Calculated properties

According to r2SCAN, the rubidium niobium fluoride Rb₃NbF₆ (space group P1̄, #2) has an electron density-of-states effective mass of 19 mₑ, an effective conduction band density of states (300 K) of 2.1e+21 cm^-3, a separation between the lowest conduction band and the next one of the same spin of 0.53 eV, an absolute energy difference between the majority- and minority-spin conduction band edges of 0.53 eV, a valence band DOS mass of 28 mₑ and an effective DOS Nv (T = 300 K) of 3.7e+21 cm^-3. At the r2SCAN level, Na₅Bi(P₂O₇)₂ (space group P1̄, #2) shows an electron density-of-states effective mass of 3.0 mₑ, an effective conduction band density of states (300 K) of 1.3e+20 cm^-3, an energy distance from the lowest conduction band to the next of 0.42 eV, a mh of 15 mₑ, a valence band DOS mass of 15 mₑ and an effective DOS Nv (T = 300 K) of 1.4e+21 cm^-3. At the r2SCAN+rVV10 level, the rubidium gold antimonide Rb₂AuSb (space group Cmcm, #63) shows an electron density-of-states effective mass of 0.44 mₑ, an effective conduction band density of states (300 K) of 7.4e+18 cm^-3, an energy distance from the lowest conduction band to the next of 0.36 eV, a mh of 2.2 mₑ, a valence band DOS mass of 2.8 mₑ and an effective DOS Nv (T = 300 K) of 1.2e+20 cm^-3. According to r2SCAN+rVV10, the cesium lanthanum tin selenide CsLaSnSe₃ (space group P2₁/m, #11) has an electron density-of-states effective mass of 0.84 mₑ, an effective conduction band density of states (300 K) of 1.9e+19 cm^-3, an energy distance from the lowest conduction band to the next of 0.80 eV, a mh of 1.2 mₑ, a valence band DOS mass of 4.3 mₑ and an effective DOS Nv (T = 300 K) of 2.2e+20 cm^-3. At the r2SCAN+rVV10 level, the barium lead telluride Ba₃PbTe₄ (space group Pmmm, #47) shows an electron density-of-states effective mass of 1.1 mₑ, an effective conduction band density of states (300 K) of 2.8e+19 cm^-3, an energy distance from the lowest conduction band to the next of 1.03 eV, a mh of 0.87 mₑ, a valence band DOS mass of 1.4 mₑ and an effective DOS Nv (T = 300 K) of 4.3e+19 cm^-3. According to r2SCAN, the sodium terbium scandium sulfide Na₄Tb₃ScS₈ (space group R3̄m, #166) has an electron density-of-states effective mass of 0.76 mₑ, an effective conduction band density of states (300 K) of 1.7e+19 cm^-3, an energy distance from the lowest conduction band to the next of 0.06 eV, a mh of 0.93 mₑ, a valence band DOS mass of 1.9 mₑ and an effective DOS Nv (T = 300 K) of 6.4e+19 cm^-3. According to r2SCAN, the sodium scandium chloride Na₂Sc₃Cl₈ (space group Cm, #8) has an electron density-of-states effective mass of 6.5 mₑ, an effective conduction band density of states (300 K) of 4.2e+20 cm^-3, a separation between the lowest conduction band and the next one of the same spin of 0.10 eV, a mh of 9.1 mₑ, a valence band DOS mass of 10 mₑ and an effective DOS Nv (T = 300 K) of 8.2e+20 cm^-3. At the r2SCAN level, the zirconium platinum antimonide Zr₃Pt₃Sb₄ (space group I4̄3d, #220) shows an electron density-of-states effective mass of 1.1 mₑ, an effective conduction band density of states (300 K) of 2.7e+19 cm^-3, an energy distance from the lowest conduction band to the next of 0.00 eV, a mh of 1.5 mₑ, a valence band DOS mass of 9.8 mₑ and an effective DOS Nv (T = 300 K) of 7.7e+20 cm^-3. According to r2SCAN+U, SrFeTeO₆ (space group P3̄1c, #163) has an electron density-of-states effective mass of 1.1 mₑ, an effective conduction band density of states (300 K) of 2.7e+19 cm^-3, a separation between the lowest conduction band and the next one of the same spin of 0.00 eV, an absolute energy difference between the majority- and minority-spin conduction band edges of 1.33 eV, a mh of 3.8 mₑ and a valence band DOS mass of 2.4 mₑ. At the r2SCAN+U level, CoAl3O6 (space group R3) shows an electron density-of-states effective mass of 13 mₑ, an effective conduction band density of states (300 K) of 1.1e+21 cm^-3, an energy distance from the lowest conduction band to the next of 0.06 eV, a mh of 4.8 mₑ, a valence band DOS mass of 14 mₑ and an effective DOS Nv (T = 300 K) of 1.3e+21 cm^-3. At the r2SCAN level, the barium promethium silver sulfide Ba₂PmAg₅S₆ (space group C2/m, #12) shows an electron density-of-states effective mass of 0.71 mₑ, an effective conduction band density of states (300 K) of 1.5e+19 cm^-3, an energy distance from the lowest conduction band to the next of 0.74 eV, a mh of 1.1 mₑ, a valence band DOS mass of 1.1 mₑ and an effective DOS Nv (T = 300 K) of 3e+19 cm^-3. At the r2SCAN level, silica (space group Ima2, #46) shows an electron density-of-states effective mass of 0.61 mₑ, an effective conduction band density of states (300 K) of 1.2e+19 cm^-3, an energy distance from the lowest conduction band to the next of 2.91 eV, a mh of 5.3 mₑ, a valence band DOS mass of 14 mₑ and an effective DOS Nv (T = 300 K) of 1.3e+21 cm^-3. At the r2SCAN+rVV10 level, C₂₁H₁₅FO (space group C2, #5) shows an electron density-of-states effective mass of 2.2 mₑ, an effective conduction band density of states (300 K) of 8.2e+19 cm^-3, an energy distance from the lowest conduction band to the next of 0.18 eV, a valence band DOS mass of 18 mₑ, an effective DOS Nv (T = 300 K) of 1.9e+21 cm^-3 and a splitting of the top two valence bands of 0.00 eV. At the r2SCAN+rVV10 level, Ba₂SiSe₂S₂ (space group P2₁/m, #11) shows an electron density-of-states effective mass of 2.3 mₑ, an effective conduction band density of states (300 K) of 8.6e+19 cm^-3, an energy distance from the lowest conduction band to the next of 0.00 eV, a mh of 1.5 mₑ, a valence band DOS mass of 2.4 mₑ and an effective DOS Nv (T = 300 K) of 9.5e+19 cm^-3. According to r2SCAN+U, the potassium radium uranium oxide K₃Ra₂UO₆ (space group C2/m, #12) has an electron density-of-states effective mass of 1.4 mₑ, an effective conduction band density of states (300 K) of 4.3e+19 cm^-3, a separation between the lowest conduction band and the next one of the same spin of 0.55 eV, an absolute energy difference between the majority- and minority-spin conduction band edges of 0.01 eV, a valence band DOS mass of 19 mₑ and an effective DOS Nv (T = 300 K) of 2e+21 cm^-3. According to r2SCAN+rVV10, the barium hafnium sulfide Ba₂Hf₃S₈ (space group C2/m, #12) has an electron density-of-states effective mass of 1.7 mₑ, an effective conduction band density of states (300 K) of 5.4e+19 cm^-3, an energy distance from the lowest conduction band to the next of 0.05 eV, a mh of 1.8 mₑ, a valence band DOS mass of 3.5 mₑ and an effective DOS Nv (T = 300 K) of 1.7e+20 cm^-3.